[LDA] AuCu2Sn in Amm2, no. 38, -1% biaxial strain in the (001) plane: D(E) averaged from about 0.2 eV below to about 0.2 eV above EF = 0.284 states/eV per atom
[SCAN] NbMoCo2 in Cmmm: D(E) averaged from about 0.2 eV below to about 0.2 eV above EF = 0.838 states/eV per atom, Fermi-surface average of vF = 4.498 10⁵ m/s
[PBE] Mo2PtAg in Pmm2, +2% uniaxial strain along [001], other dimensions held: D(E) averaged from about 0.2 eV below to about 0.2 eV above EF = 0.636 states/eV per atom, Fermi-surface average of vF = 3.655 10⁵ m/s, E_strain = 6.257 meV atom⁻¹, uniaxial stress σ (positive in tension) = 6.239 GPa
[PBE] HfZr in P-6m2, no. 187, at 1.5 GPa: D(E) averaged from about 0.2 eV below to about 0.2 eV above EF = 0.900 states/eV per atom, Fermi-surface average of vF = 3.108 10⁵ m/s